Computed values

Task: estimate the DD-PBE0 result for Sr3Sn2O7 [Cmcm].
Answer: calculated widest gap in the density of states around E_F 4.983 eV and calculated energy gap between occupied and unoccupied states 4.983 eV